Computed values

formula, space group, case, functional, remark, result
FeMoV2, "Fm-3m, #225", -, LDA, doubtful, Fermi velocity averaged over the Fermi surface 2.433 10⁵ m/s
AgAu, "P4/nmm, #129", on the lattice of AgIn, PBEsol, doubtful, Fermi velocity averaged over the Fermi surface 10.69 10⁵ m/s
AsIn2N, "P3m1, #156", +3% biaxial strain in the (10-10) plane, r2SCAN, doubtful, Fermi velocity averaged over the Fermi surface 3.960 10⁵ m/s
InSiTi2, "P4/mmm, #123", -, PBEsol, doubtful, Fermi velocity averaged over the Fermi surface 3.365 10⁵ m/s
P2TaV, "P-3m1, #164", on the lattice of VWP2, r2SCAN+SOC, doubtful, Fermi velocity averaged over the Fermi surface 2.669 10⁵ m/s
AuCu, "Pm-3m, #221", -, PBEsol, doubtful, Fermi velocity averaged over the Fermi surface 10.91 10⁵ m/s
TiRhPtAl, I-4m2, on the lattice of TiCoPtAl, LDA, -, Fermi velocity averaged over the Fermi surface 2.942 10⁵ m/s
Ca3Mg, "P-6m2, #187", -, LDA, doubtful, Fermi velocity averaged over the Fermi surface 2.504 10⁵ m/s
AlAu2Ti, "Fm-3m, #225", -, r2SCAN, -, Fermi velocity averaged over the Fermi surface 4.566 10⁵ m/s
anti-CdI2-type CTa2, -, +2.4% shear strain between [11-20] and [1-100], rSCAN, doubtful, Fermi velocity averaged over the Fermi surface 4.456 10⁵ m/s
CdCu3, "Pm-3m, #221", -, r2SCAN+rVV10+SOC, doubtful, Fermi velocity averaged over the Fermi surface 11.47 10⁵ m/s
Sr2Rh, Fm-3m, -, LDA, -, Fermi velocity averaged over the Fermi surface 3.559 10⁵ m/s; direction-averaged Drude plasma frequency 3.565 eV; orientation-averaged ρλ product 15.25 10⁻¹⁶ Ω m²
MgZr, "P-3m1, #164", -, r2SCAN, doubtful, Fermi velocity averaged over the Fermi surface 3.346 10⁵ m/s
CV2, "P-3m1, #164", +3% uniaxial strain along [0001], PBEsol, doubtful, Fermi velocity averaged over the Fermi surface 2.044 10⁵ m/s
IrMgPtSc, "F-43m, #216", -, HSE06, -, Fermi velocity averaged over the Fermi surface 4.831 10⁵ m/s
AuInSb2, "P4mm, #99", -, PBEsol, doubtful, Fermi velocity averaged over the Fermi surface 9.042 10⁵ m/s
RuAu3, Pm-3m, -, r2SCAN, -, Fermi velocity averaged over the Fermi surface 2.588 10⁵ m/s; direction-averaged Drude plasma frequency 4.352 eV; orientation-averaged ρλ product 9.093 10⁻¹⁶ Ω m²
HfMg, "P4/nmm, #129", on the lattice of HfCd, HSE06, doubtful, Fermi velocity averaged over the Fermi surface 4.870 10⁵ m/s
Mg2NiZn, "P4/mmm, #123", -, TPSS, doubtful, Fermi velocity averaged over the Fermi surface 7.674 10⁵ m/s
IrLaZn, "P-6m2, #187", -, LDA, doubtful, Fermi velocity averaged over the Fermi surface 3.751 10⁵ m/s
MgCu2Zn, P4/mmm, -, PBEsol, doubtful, Fermi velocity averaged over the Fermi surface 11.65 10⁵ m/s
Cu3Li, "Pm-3m, #221", +2.4% shear strain between [110] and [001], PBEsol, doubtful, Fermi velocity averaged over the Fermi surface 7.402 10⁵ m/s
MoGeO2, R-3m, "-3% uniaxial strain along [11-20], other dimensions held", r2SCAN, -, Fermi velocity averaged over the Fermi surface 6.663 10⁵ m/s; uniaxial stress (tension positive) -8.932 GPa
Mg2ZrPd, P4/mmm, -, PBEsol, doubtful, Fermi velocity averaged over the Fermi surface 3.279 10⁵ m/s
CaLaNi, I4mm, -, LDA (VWN), doubtful, Fermi velocity averaged over the Fermi surface 2.639 10⁵ m/s
LaScS2, R3m, -, rSCAN, doubtful, Fermi velocity averaged over the Fermi surface 3.514 10⁵ m/s
CaPd2Zr, "P4/mmm, #123", -, r2SCAN+rVV10, doubtful, Fermi velocity averaged over the Fermi surface 4.659 10⁵ m/s
VAg, P4/nmm, -, HISS, doubtful, Fermi velocity averaged over the Fermi surface 4.206 10⁵ m/s
CsCl-type ScZn, -, -, r2SCAN+SOC, doubtful, Fermi velocity averaged over the Fermi surface 4.163 10⁵ m/s
Al3Sn, "Pm-3m, #221", -, PBEsol, doubtful, Fermi velocity averaged over the Fermi surface 10.44 10⁵ m/s
AlMgZr2, "Cmmm, #65", on the lattice of Zr2ZnAl, PBEsol, doubtful, Fermi velocity averaged over the Fermi surface 3.237 10⁵ m/s
FeHf2Mo, "Fm-3m, #225", -, PBEsol, doubtful, Fermi velocity averaged over the Fermi surface 3.808 10⁵ m/s